We ran r2SCAN+rVV10 with HSE06 band edges on Pbam Ru5Si3 (010)/P-4m2 Si3Ge (112) [diamond structure (110)] (remark: this method failed a lab check: a barrier's change between two metals on one substrate) and found that its n-type barrier height is 0.463 eV and its p-type barrier height is 0.362 eV.
We ran r2SCAN+rVV10 with HSE06 band edges on Ia-3 Sc2O3(100) on R-3c Al2O3(01-12) and found that its valence band step from the substrate to the film is 0.839 eV and its conduction band step from the substrate to the film is -1.67 eV.
We ran r2SCAN with hybrid band edges on amorphous Ti0.8Ga0.2O1.9 on 4H-SiC (remark: a learned potential made the glass) and found that its valence band offset (hole barrier) is 1.94 eV.
We ran r2SCAN+rVV10 on I4/mmm NbGa3 (101) on top of Pm-3m Ca3SnO (100) (remark: this method failed a lab check: work of separation) and found that its ideal work of separation (W_sep) is 1.62 J/m^2.
When P6_3/mmc Hf (0001) on top of Pm-3m LaAlO3 (110) is calculated with r2SCAN+rVV10, the d_min (film–substrate) is 2.00 Å and the interface dipole Δ is 1.86 eV.
When Im-3m Fe (110) on top of Cmcm TiSi2 (010) is calculated with r2SCAN+rVV10, the d_min (film–substrate) is 2.26 Å.
When Fm-3m TiN (100) on top of P-3m1 BaMg2Bi2 (0001) is calculated with r2SCAN+rVV10 (remark: this method failed a lab check: work of separation), the ideal work of separation (W_sep) is 0.743 J/m^2.
When P4_2/mnm RuO2 (100) on top of F-43m AlP (110) is calculated with r2SCAN+rVV10, the d_min (film–substrate) is 1.66 Å and the interface dipole Δ is 0.592 eV.
When Pnma NaMgF3 (001) on top of P3_221 SiO2 (10-10) is calculated with r2SCAN+rVV10, the d_min (film–substrate) is 1.63 Å.
We ran r2SCAN+rVV10 with HSE06 band edges on Fm-3m NbN (100)/I4/mmm K2UO4 (001) (remark: this method failed a lab check: a barrier's change between two metals on one substrate) and found that its n-type barrier height is 0.670 eV and its p-type barrier height is 2.61 eV.
We ran r2SCAN+rVV10 on Pbcn Mo2C (101) on top of P-31m InSiTe3 (0001) (remark: this method failed a lab check: work of separation) and found that its ideal work of separation (W_sep) is 2.11 J/m^2.
We ran r2SCAN+rVV10 with HSE06 band edges on Fm-3m Au (111)/Pm-3m Mg3NF3 (100), coincidence cell 2 (remark: this method failed a lab check: a barrier's change between two metals on one substrate) and found that its n-type barrier height is 3.20 eV and its p-type barrier height is 2.28 eV.